Computed values

With r²SCAN, we obtain for the (11-20) ordered AlP<sub>0.5</sub>As<sub>0.5</sub> surface (space group R3m) (7.9 Å film) a conduction band minimum below the vacuum level of 4.29 eV.